Calculations on AuCd2Ga (space group R3m) with PBEsol yield a density of states within about 0.2 eV of the Fermi level of 0.337 states/eV per atom, a mean Fermi velocity of 10.64 10⁵ m/s, an elastic constant C11 of 81.11 GPa, an elastic constant C12 of 75.01 GPa, an elastic constant C13 of 51.11 GPa and an elastic constant C33 of 80.85 GPa.
Calculations on FeSi (space group Pm-3m) with SCAN yield a density of states within about 0.2 eV of the Fermi level of 0.162 states/eV per atom.
Calculations on hexagonal TiO (space group P-62m) with HSE06 yield a density of states within about 0.2 eV of the Fermi level of 0.055 states/eV per atom.
With HSE06, we obtain for orthorhombic PdV5 (space group Cmmm) a density of states within about 0.2 eV of the Fermi level of 0.598 states/eV per atom.
Calculations on orthorhombic RhAgW2 (space group Pmm2) (constrained to the W2IrRh lattice) with PBEsol yield a density of states within about 0.2 eV of the Fermi level of 0.653 states/eV per atom, a mean Fermi velocity of 4.065 10⁵ m/s, a Drude plasma energy (mean over directions) of 4.928 eV and a resistivity times mean free path, ρλ (mean over directions) of 9.800 10⁻¹⁶ Ω m².
With OFR2, we obtain for δ-Sb2Te (-0.75% equibiaxial strain in (10-10)) a density of states within about 0.2 eV of the Fermi level of 0.071 states/eV per atom.
Calculations on CdYZn4 (space group P6/mmm) (on the lattice of MgYZn4) with HSE06 yield a density of states within about 0.2 eV of the Fermi level of 0.371 states/eV per atom.
With LDA (VWN), we obtain for rhombohedral InGeTe2 (space group R-3m) a density of states within about 0.2 eV of the Fermi level of 0.440 states/eV per atom and a mean Fermi velocity of 7.177 10⁵ m/s.